Simulation summary

formula	space group	theory	remark	result	measured
Ga$_{4}$ScLa	P6/mmm, hexagonal	DFT (r2SCAN)	-	B$_{0}$ 77 GPa	-
PbHg2O2(SO4)	P-1	DFT (r2SCAN)	-	electric field gradient (EFG) V$_{zz}$ at lead nuclei 13.1 ×10²¹ V/m²; Pb-site field-gradient asymmetry parameter 0.46; electric field gradient (EFG) V$_{zz}$ at sulfur nuclei -0.73 ×10²¹ V/m²; S-site field-gradient asymmetry parameter 0.77; magnitude of the S quadrupole coupling constant 1.22 MHz; highest S NQR frequency 0.666 MHz	-
Ga4Al2Bi intermetallic	C2/m	DFT (r2SCAN)	-	bare plasma frequency ω$_{pl}$ 8.29 eV; root mean square (RMS) electron velocity on the Fermi surface 11.9 ×10⁵ m/s; ρ$_{0λ}$ product 8.95 ×10⁻¹⁶ Ω m²; lowest plasma frequency ω$_{p}$ 7.21 eV; maximum plasma frequency 9.61 eV; best-axis ρλ 6.82 ×10⁻¹⁶ Ω m²	-
C$_{28}$H$_{28}$CdCl$_{2}$N$_{8}$	P$\bar{1}$, triclinic	hybrid DFT (HSE06)	-	theoretical minimum direct energy gap 4.90 eV; theoretical band gap in the presence of spin-orbit coupling 4.88 eV	-
AgAuGa	P-6m2	DFT (r2SCAN)	-	abs. cross section per particle volume (small sphere in water, 400–700 nm) 13 μm²/μm³; abs. cross section per particle volume (small sphere in water, 700–1350 nm) 3.0 μm²/μm³	-
NaTlMgCl6	P-31c	r²SCAN+rVV10	-	formation energy from the elements -1.64 eV/atom	-
LaTiIr2Al	I-4m2	DFT (r2SCAN)	-	imaginary part of the dielectric constant due to interband transitions at 0.5 eV 56; imaginary part of the dielectric constant due to interband transitions at 0.75 eV 52; imaginary part of the dielectric constant due to interband transitions at 1 eV 34; imaginary part of the dielectric constant due to interband transitions at 1.25 eV 23; imaginary part of the dielectric constant due to interband transitions at 1.5 eV 17; imaginary part of the dielectric constant due to interband transitions at 2 eV 15	-
BaS$_{2}$F$_{10}$	C2/c, monoclinic	r²SCAN+rVV10	-	electric field gradient (EFG) V$_{zz}$ at barium nuclei -14.4 ×10²¹ V/m²; Ba-site field-gradient asymmetry parameter 0.72; magnitude of the Ba quadrupole coupling constant 82.2 MHz; highest Ba NQR frequency 44.5 MHz; electric field gradient (EFG) V$_{zz}$ at sulfur nuclei -15.6 ×10²¹ V/m²; S-site field-gradient asymmetry parameter 0.13	-
praseodymium monosilicide	Pnma, orthorhombic	DFT (r2SCAN)	-	shear modulus G 53.8 GPa; modulus of elasticity in tension 132 GPa; lateral contraction ratio ν 0.22; theoretical density 5.66 g/cm^3; bulk modulus 79.4 GPa; Ranganathan–Ostoja-Starzewski anisotropy index 0.17	density = 5.84 g/cm³ (FeB type, X-ray density)
NbNi2TeSe2	P21/m	hybrid DFT (HSE06)	-	theoretical energy gap 0.00 eV	-
potassium tellurate	Fddd, orthorhombic	DFT (r2SCAN)	-	E$_{hull}$ 35 meV atom⁻¹; energy of cohesion 3.71 eV/atom; theoretical density 3.20 g/cm^3; formation enthalpy with spin-orbit coupling -1.515 eV/atom	-
C16H6F10N2	P-1	r²SCAN+rVV10	-	electric field gradient (EFG) V$_{zz}$ at nitrogen nuclei -8.87 ×10²¹ V/m²; N-site field-gradient asymmetry parameter 0.06; magnitude of the N quadrupole coupling constant 4.39 MHz; highest N NQR frequency 3.36 MHz	-
Mg$_{4}$Y$_{3}$	I4/mmm, tetragonal	DFT (r2SCAN)	metallic, and in good metals electrons carry most of the heat	K/μ 1.60; v$_{l}$ 4.83 km/s; v$_{t}$ 2.82 km/s; Debye velocity 3.12 km/s; Debye temperature θ$_{D}$ 309 K; amorphous limit of the lattice thermal conductivity 0.64 W/mK	-
PbAg$_{2}$Cs$_{2}$Br$_{6}$	C2/m, monoclinic	r²SCAN+rVV10	-	conduction-band density-of-states effective mass 0.38 m_0; conduction-band effective DOS at 300 K 5.9e+18 cm^-3; ΔE to next CB 1.22 eV; m$_{h}$* 1.2 m_0; hole density-of-states effective mass 1.9 m_0; effective density of states in the valence band at 300 K 6.6e+19 cm^-3	-
FeRu2Ir3	P21/m	DFT (r2SCAN)	-	magnitude of m$_{s}$(Fe) with SOC 3.01 μB	-
TaNiLi$_{4}$O$_{6}$	C2, monoclinic	r²SCAN+U	-	maximum spin moment within an atomic sphere 0.99 μB	-
ZnFe$_{4}$Hf	F$\bar{4}$3m, cubic	DFT (r2SCAN)	-	unscreened Drude ħω_p 3.68 eV; lowest volume plasmon energy E$_{p}$ 16.18 eV; Q$_{LSP}$ (−ε′/ε″) at 633 nm 0.06; solar-weighted absorptance of an optically thick sample 38 %; visible transmittance T$_{vis}$ at a film thickness of 10 nm 22 %; mean ε2 over 800–2500 nm (interband only, no Drude term) 58	-
La3CoZn	C2/m	DFT (r2SCAN)	-	formation energy from the elements -0.12 eV/atom	-
FeWV$_{2}$	Pmma, orthorhombic	DFT (r2SCAN)	-	spontaneous magnetization 0.14 T; spin polarisation P(E$_{F}$) 35 %	-
NiCoFe$_{2}$N	P4/mmm, tetragonal	DFT (r2SCAN)	-	bare plasma frequency ω$_{pl}$ 3.75 eV; root mean square (RMS) electron velocity on the Fermi surface 3.28 ×10⁵ m/s; ρ$_{0λ}$ product 12.6 ×10⁻¹⁶ Ω m²; lowest plasma frequency ω$_{p}$ 3.74 eV; maximum plasma frequency 3.76 eV; best-axis ρλ 12.6 ×10⁻¹⁶ Ω m²	-
In$_{4}$Pt$_{2}$LaSr	Amm2, orthorhombic	DFT (r2SCAN)	-	atomic volume 24.1 Å^3/atom	-
CoBaO$_{2}$	P3$_{1}$21, trigonal	hybrid DFT (HSE06)	-	theoretical energy gap 2.76 eV	-
Ti$_{2}$Zr$_{3}$	C2/c, monoclinic	DFT (r2SCAN)	-	unscreened Drude ħω_p 2.49 eV; minimum unscreened ħω_p over polarizations 2.35 eV; lowest volume plasmon energy E$_{p}$ 9.49 eV; Q$_{LSP}$ (−ε′/ε″) at 633 nm 0.10; solar-weighted absorptance of an optically thick sample 37 %; visible transmittance T$_{vis}$ at a film thickness of 10 nm 17 %	-
C13H16Br2Zr	P-1	r²SCAN+rVV10	-	C$_{24}$ 1.3 GPa; C$_{25}$ 2.1 GPa; C$_{26}$ -1.8 GPa; C$_{34}$ -0.8 GPa; C$_{35}$ -0.9 GPa; C$_{36}$ 0.2 GPa	-